DFT results

| Crystal | Symmetry | Theory | Energy relative to the P2/c order [meV/atom] |
|---|---|---|---|
| Hf₂N₂O | #2 | r2SCAN meta-GGA | 10.17 |